crystal & space group & functional & remark & result \\
\hline
CdMg$_{6}$S$_{7}$ & R3m, rhombohedral & DFT-HSE06 & - & calculated smallest direct gap 3.402 eV \\
W2V2Si3Ge & Pm & DFT-r2SCAN & - & electron-phonon coupling constant λ 0.432; electrons' mean free path at 300 K 4.889 nm \\
LaYO$_{4}$ & Cm, monoclinic & LC-ωPBE+SOC & - & calculated band gap 11.0 eV \\
Mg$_{3}$Ni$_{2}$Cu & Cmmm, orthorhombic & DFT-r2SCAN & - & volume 14 Å³ per atom \\
Ga4B2N4AsP & Cm & SCAN & - & calculated band gap 1.3 eV \\
Hg2Cd3S2Te3 & Imm2 & r2SCAN+SOC & - & volume 31 Å³ per atom \\
triclinic Tl$_2$MgSeSTe$_2$ & P1 & DFT-r2SCAN & - & formation energy -0.5 eV per atom \\
Co$_{2}$AlSi & Fm$\bar{3}$m, cubic & DFT-PBEsol & without LO-TO splitting & highest zone-center phonon 372 cm⁻¹ \\